{"compound": "ZrPt4S7Se3", "space_group": "P3m1, No. 156", "system": "+1.6% biaxial strain in the (0001) plane, other dimensions held", "method": "LDA", "remark": "doubtful: the smearing may have much effect on the result", "calculated smallest direct gap [eV]": 0.749}
{"compound": "VMoSe3Te", "space_group": "Cm, No. 8", "method": "rev-vdW-DF2", "density of states within about 0.2 eV of the Fermi level [states/eV per atom]": 0.475}
{"compound": "TaRuFeIn", "space_group": "F-43m", "method": "HISS", "bulk modulus [GPa]": 239}
{"compound": "Pt10CuNi intermetallic", "space_group": "P2/m, No. 10", "method": "r2SCAN+rVV10", "density of states within about 0.4 eV of the Fermi level [states/eV per atom]": 0.907, "spin polarisation near the Fermi level [%]": -4.94, "largest spin moment on one atom [μB]": 1.222}
{"compound": "Mg2Pt4AlGa3 intermetallic", "space_group": "Pmm2, No. 25", "method": "BEEF-vdW", "density of states within about 0.4 eV of the Fermi level [states/eV per atom]": 0.350}
{"compound": "lanthanum niobium oxide La3NbO7", "space_group": "Cmcm, No. 63", "system": "+0.8% uniaxial strain along [010]", "method": "HSE06", "longest distance from Nb to its first shell of neighbours [Å]": 1.994, "mean transverse strain [%]": -0.162}
{"compound": "CaGa2Se2Te2", "space_group": "Cccm, No. 66", "method": "r2SCAN", "volume [Å³/atom]": 28.9}
{"compound": "GaAlBAs2P", "space_group": "P21, No. 4", "method": "TM", "calculated band gap [eV]": 0.65}
{"compound": "scandium bismuth sulfide ScBiS", "space_group": "P4/nmm, No. 129", "method": "PET-OMat-S (machine-learned potential)", "lowest optical phonon at the zone centre (negative if imaginary) [cm⁻¹]": -86.09}
{"compound": "Sc5Pt4Sn", "space_group": "P4/mmm", "system": "+2.4% uniaxial strain along [100], other dimensions held", "method": "MACE-MPA-0 (machine-learned potential)", "energy relative to the unstrained cell [meV/atom]": 4.172, "uniaxial stress, positive in tension [GPa]": 2.948}
{"compound": "Ba2TlSbO6", "space_group": "Fm-3m", "method": "PET-MAD-S 1.6 (machine-learned potential)", "volume [Å³/atom]": 15.0}
{"compound": "La3Pt3Bi4", "space_group": "I-43d", "method": "r2SCAN", "volume [Å³/atom]": 26.8}
{"compound": "copper silver aluminum telluride CuAgAl2Te4", "space_group": "P1, No. 1", "method": "HSE06", "calculated band gap [eV]": 0.79}
{"compound": "yttrium aluminum chloride YAlCl6", "space_group": "C2, No. 5", "system": "+1% biaxial strain in the (001) plane", "method": "HSE06+D3", "lattice constant a [Å]": 6.507, "lattice constant b [Å]": 11.28, "lattice constant c [Å]": 6.396, "density [g/cm³]": 2.476, "mean distance to the nearest neighbour [Å]": 2.373, "shortest distance from Cl to its first shell of neighbours [Å]": 2.326}
{"compound": "C2F3N", "space_group": "P21/c, No. 14", "system": "at 1.5 GPa", "method": "r2SCAN+D4", "volume [Å³/atom]": 12.7}
{"compound": "Cu3Ni3C2", "space_group": "R32", "method": "r2SCAN", "density of states within about 0.2 eV of the Fermi level [states/eV per atom]": 0.403}